Al monovacancy on the mixed Al–Au termination of P21/m AuAl(10-1), ideally cut slab, termination of lowest surface energy, bulk cell with β = 92° by r²SCAN (remark: not checked against measurements; a lower path may exist; a lower form of the defect may exist; may depend on the cell's size; this ideal face wouldn't be stable in equilibrium) => Vineyard attempt frequency across [010] 2.9 THz, magnitude of the imaginary phonon frequency at the diffusion saddle point, across [010] 1.9 THz
bare α-Al2O3(0001), ordered monolayer of the phosphonic acid C8H19O3P (R-PO(OH)2 → RPO3H* + H*, R = octyl, H* on a surface anion) by optB88-vdW on rev-vdW-DF2 geometries (remark: this kind of calculation missed its lab check; at one density or more, protons moved, so the layer isn't quite the equation's product; at one density or more, includes a rearrangement of the surface) => SAM packing density with the lowest energy per adsorbate (2.56 vs 3.41 vs 5.11) 2.56 molecules/nm²
a-In-Zn-O (cation ratio In:Zn = 1:2), O atom (bonded to 2 In and 2 Zn; 3.01 Å from the defect) at an O vacancy (charge +2; the missing O was bonded to 4 In; nearest metals In at 2.1 Å, In at 2.2 Å, In at 2.4 Å, In at 2.8 Å and Zn at 3.0 Å) by r²SCAN (remark: such values missed their lab check; a learned potential made the glass; includes a lasting rearrangement of the glass) => nuclear quadrupole coupling constant C_Q of ¹⁷O 2.07 MHz, electric field gradient asymmetry parameter 0.76
NiAs-type PtBi in P6$_{3}$/mmc, #194, geometry optimized at the r²SCAN level by HSE06 + Boltzmann transport with a constant mean free path (remark: not checked against measurements) => transverse Lorentz-force magnetoresistance Δρ/ρ (mean over three axes, B × MFP = 100 T nm) 1.2 %, transverse Lorentz-force magnetoresistance Δρ/ρ (mean over three axes, B × MFP = 1000 T nm) 28 %, ordinary (orbital) longitudinal magnetoresistance averaged over three axes at a field–mean-free-path product of 100 T nm 0.59 %, ordinary (orbital) longitudinal magnetoresistance averaged over three axes at a field–mean-free-path product of 1000 T nm 13 %
gas-phase dissociation SnF(dmamp) → Sn(dmamp) + F, dmamp: 1-dimethylamino-2-methyl-2-propoxo by PBE0-D3(BJ)//ωB97X-D3(BJ) (remark: not checked against measurements) => energy required to break the bond at T = 0 K 5.32 eV
gamma-TiCu, (111) single crystal, transport along [1-10], fully diffuse surface scattering (p = 0) by r2SCAN + a Boltzmann size-effect model (remark: not checked against measurements; its bulk resistivity comes from a calculation that missed its lab check) => 295 K resistivity of a 5 nm-thick film 24.0 μΩ-cm, 295 K resistivity of a 10 nm-thick film 20.2 μΩ-cm, 295 K resistivity of a 20 nm-thick film 18.1 μΩ-cm
amorphous 3:2:1 indium-gallium-zinc oxide, In atom (bonded to 6 O; 3.77 Å from the defect) at an O vacancy (charge 0; the missing O was bonded to 2 In and 2 Ga; nearest metals In at 1.9 Å, Ga at 2.2 Å, In at 2.3 Å, Ga at 2.4 Å and In at 2.9 Å) by r²SCAN (remark: not checked against measurements; a learned potential made the glass; with the core hole its sign may differ) => initial-state In 1s binding energy relative to the average for indium in the defect-free film 0.15 eV, change in the atom's initial-state In 1s binding energy on introducing the defect -0.05 eV
methylated a-SiO$_{2}$ slab modeling SiOCH, bearing 2.8 Si-CH$_{3}$ groups and 1.4 OH groups per nm², acetic acid adsorbed, 1.45 nm² supercell by transition-state theory on HSE06-D3(BJ)//r2SCAN+rVV10 (remark: not checked against measurements; a lower, reacted state exists; one patch of a glass that a learned potential made; the slab may have a lower form) => activation energy for molecular desorption from the Arrhenius equation at 250 °C 0.75 eV, lg(k$_{des}$/s⁻¹), molecular desorption, T = 150 °C 8.1, lg(k$_{des}$/s⁻¹), molecular desorption, T = 250 °C 9.9, lg(k$_{des}$/s⁻¹), molecular desorption, T = 350 °C 11.0, lg(k$_{des}$/s⁻¹), molecular desorption, T = 450 °C 11.8
gas-phase dissociative electron attachment e⁻ + BMe2(OCH2CF3) → BMe(OCH2CF3)⁻ + CH3 by r2SCAN-D4//ωB97X-D3(BJ) (remark: not checked against measurements) => thermochemical threshold E$_{th}$(0 K) 3.74 eV
hexagonal GaN, H in an interstitial position (H$_{\mathrm{i}}$), charge -1, C3v symmetry, local vibrational mode: the 2nd highest of 2 by r²SCAN => H→D isotope shift of the defect's harmonic vibrational frequency -333.4 cm^-1, harmonic isotopic frequency ratio ω_H/ω$_{D}$ (D substituted for the H atom of the defect) 1.361
gaseous AlMe(AsH3), name: (arsine)(methyl)aluminium by ωB97X-D3(BJ) => charge on the Al atom from Hirshfeld population analysis (HPA) 0.13 e, Hirshfeld charge on the CH₃ ligand -0.26 e, Hirshfeld charge on the arsine ligand 0.13 e
the gas-phase protolysis BCl3 + HN(CH3)2 → BCl2N(CH3)2 + HCl by PBE0-D3(BJ)//ωB97X-D3(BJ) => Δ$_{r}$H(298 K) -65.6 kJ mol⁻¹